According to rev-vdW-DF2//r2SCAN+rVV10, the reaction Ru(EtCp)(NC4H4) → C11H12NRu* + H* (by C-H scission, with the H going to the surface's N; Ru(EtCp)(NC4H4) = (ethylcyclopentadienyl)(pyrrolyl)ruthenium) on clean (100) surface of TiN (slab cell with a surface area of 1.16 nm²) (remark: r2SCAN+rVV10 missed its lab check on barriers; crowded by its periodic images) has an apparent barrier (transition state vs. separated reactants) of -0.39 eV.
At the rev-vdW-DF2//r2SCAN+rVV10 level, the reaction AlMe2(OiPr) → AlC4H10O* + CH3* (AlMe2(OiPr) = isopropoxodimethylaluminium) at a full inhibitor layer of butanethiol (bound by BuSH → C4H9S* + ½ H2; 6.1 per nm²), less one molecule per cell, on clean W(110) (slab cell with a surface area of 1.48 nm²) (remark: not checked against measurements; the inhibitors move aside, over an unknown barrier; the reference layer relaxed to a lower form; the top may be a constrained point on the way into the layer) shows an apparent barrier (transition state vs. separated reactants) of 0.77 eV and a transition-state energy difference between the inhibited and uninhibited surfaces (inhibited − uninhibited, each at its best site) of 3.32 eV.
At the transition-state theory on rev-vdW-DF2//r2SCAN+rVV10 level, the reaction Ru(tmm)(CO)3 → Ru(CO)3* + tmm* (Ru(tmm)(CO)3 = tricarbonyl(trimethylenemethane)ruthenium) on clean Cu(110) (A = 1.08 nm², P = 10 Pa) (remark: this method missed its lab check on sticking probabilities; a higher saddle may lie on the way; crowded by its periodic images) shows a common logarithm of the rate coefficient for the reverse process (per second) at 250 °C of 6.6.
At the rev-vdW-DF2//r2SCAN+rVV10 level, (1-ethyl-1,4-cyclohexadiene)(ethylbenzene)ruthenium adsorbed on a full inhibitor layer of (dimethylamino)trimethylsilane (bound by SiMe3(NMe2) → SiC5H14N* + ½ H2; 1.9 per nm²) on clean Ru(0001) (slab cell with a surface area of 1.57 nm²) (remark: not checked against measurements) shows a molecular ΔE_ads (negative for binding) of -0.66 eV.